CuInGeS4 in I-4 was studied in WC, where its volume equals 22 Å³ per atom.
Within MS2, tetragonal Hf-Zr-Nb-Ga compound HfZrNb2Ga2 in #129 (remark: doubtful: it includes the strain energy of another functional's geometry) is found to have an energy relative to the P4/mmm order of -0.306 meV/atom.